DFT results

Within HSE06-D3(BJ)//r²SCAN+rVV10, the reaction Sn* + F* + Hacac(g) → Sn(acac)* + HF(g) at a top Sn atom (originally bonded to 6 F) on SnF4 surface with (001) orientation (A = 1.65 nm² per surface cell) (remark: not checked against measurements) is found to have a ΔE_uptake of the ligand of -0.53 eV.
The reaction Zr(OCH3)3* + F* + CH3OH(g) → Zr(OCH3)4* + HF(g) at a top Zr atom (originally bonded to already come out onto the surface, 6.4 Å from its site, and has 6 F) on F-terminated m-ZrO2(-111) (18.0 F nm⁻²) (with surface reconstruction, 1.33 nm² surface cell) was studied in RPBE//r²SCAN+rVV10 (remark: not checked against measurements; includes a rearrangement of the surface; the surface has many rebuilt forms, and lower ones may exist; the surface is metastable, as it has a lower form), where its ΔE_uptake of the ligand equals -0.76 eV.
The reaction Al* + F* + HI(g) → AlI* + HF(g) at a top Al atom (originally bonded to 5 F) on α-AlF3(01-12) at its fivefold site (1.92 nm² cell) was studied in RPBE//r²SCAN+rVV10 (remark: not checked against measurements; a state may be metastable), where its ΔE_uptake of the ligand equals 1.28 eV.
The reaction La* + Cl* + CH4(g) → La(CH3)* + HCl(g) at a top La atom (originally bonded to 8 Cl) on LaCl3 surface with (10-10) orientation (A = 1.96 nm² per surface cell) was studied in RPBE//r²SCAN+rVV10 (remark: not checked against measurements), where its ΔE_uptake of the ligand equals 2.85 eV.
Within ωB97M-V//r²SCAN+rVV10, the reaction Al(C2H5)2* + F* + Zn(C2H5)2(g) → Al(C2H5)3* + ZnF(C2H5)(g) at a top Al atom (originally bonded to 4 F and 2 O) on AlOF in amorphous form (with surface reconstruction, 1.39 nm² surface cell) (remark: not checked against measurements; a state may be metastable; one site of one small amorphous model) is found to have a ΔE_uptake of the ligand of 3.16 eV.
The reaction In(CH3)2* + F* + Al(CH3)3(g) → In(CH3)3* + AlF(CH3)2(g) at a top In atom (originally bonded to 3 O and 3 F) on fluorinated bixbyite In2O3(111), F areal density 3.4 × 10¹⁴ cm⁻² (A = 1.78 nm² per surface cell) was studied in ωB97M-V//r²SCAN+rVV10 (remark: not checked against measurements; a state may be metastable), where its ΔE_uptake of the ligand equals 0.24 eV.
The reaction Ti* + CH3OH(g) → Ti(OCH3)* + H* (on O) at a top Ti atom (originally bonded to 5 O) on clean (110) facet of rutile-structured TiO2 (A = 1.15 nm² per surface cell) was studied in rev-vdW-DF2//r²SCAN+rVV10 (remark: not checked against measurements; sensitive to the slab's thickness), where its ΔE_uptake of the ligand equals -1.34 eV.
Within ωB97M-V//r²SCAN+rVV10, the reaction In* + F* + HBr(g) → InBr* + HF(g) at a top In atom (originally bonded to 6 F) on InF3 surface with (01-12) orientation (A = 1.17 nm² per surface cell) (remark: not checked against measurements) is found to have a ΔE_uptake of the ligand of -0.51 eV.
The reaction Mg* + NMe3(g) → Mg(NMe3)* at a top Mg atom (originally bonded to 5 Cl) on MgCl2(10-14) (1.56 nm² cell) was studied in HSE06-D3(BJ)//r²SCAN+rVV10 (remark: not checked against measurements), where its ΔE_uptake of the ligand equals -1.12 eV.
Within ωB97M-V//r²SCAN+rVV10, the reaction HfCl3* + F* + HCl(g) → HfCl4* + HF(g) at a top Hf atom (originally bonded to 6 F) on amorphous HfOF2 (1.39 nm² cell) (remark: not checked against measurements; a state may be metastable; one site of one small amorphous model) is found to have a ΔE_uptake of the ligand of 0.61 eV.
The reaction ZrCl2* + F* + SiCl4(g) → ZrCl3* + SiFCl3(g) at a top Zr atom (originally bonded to 6 F) on β-ZrF4(100) (1.54 nm² cell) was studied in HSE06-D3(BJ)//r²SCAN+rVV10 (remark: not checked against measurements; a state may be metastable), where its ΔE_uptake of the ligand equals 0.05 eV.
Within HSE06-D3(BJ)//r²SCAN+rVV10, the reaction Zr(C2H5)2* + F* + C2H6(g) → Zr(C2H5)3* + HF(g) at the added Zr atom (originally bonded to 6 F) on β-ZrF4(100) with one added ZrF4 unit (1.54 nm² cell) (remark: not checked against measurements) is found to have a ΔE_uptake of the ligand of 2.91 eV.